Calculated properties

- cubic scandium gallium nitride Sc6Ga2N (111) (Fm-3m, No. 225), 5.0 Å slab: DFT-HSE06 calculated energy gap 0.00 eV
- monoclinic RuRh2Co2Al5 intermetallic (Cm, No. 8), (010) facet, 6.2 Å slab: r²SCAN+rVV10 work function Φ 4.84 eV
- tetragonal NiAu2 intermetallic (I4/mmm, No. 139), silver replacing gold, 1 out of 18: r²SCAN+rVV10 (remark: doubtful: it includes the strain energy of another functional's geometry) substitution energy E_sub 0.07 eV
- orthorhombic ordered Hg0.5Zn0.5S0.5Se0.5 (P2221, No. 17): PET-MAD-S 1.6 (machine-learned potential) VRH shear modulus G 20.94 GPa, modulus of elasticity (Hill average) 56.11 GPa, Poisson's ratio from the Hill-averaged bulk and shear moduli 0.340